First-principles data

Er-doped polar orthorhombic ZrO<sub>2</sub> (Pca2₁) with Er on 6.25% of cation sites and charge-compensating vacancies on 1.56% of O sites, (111) film at +2% biaxial strain, one quasi-random Zr30Er2O63 cell, lowest unconstrained path found for polarization reversal in 32 formula units | r2SCAN (remark: not checked against measurements) | energy barrier to polarisation reversal, ΔE<sub>b</sub> 9.7 meV per formula unit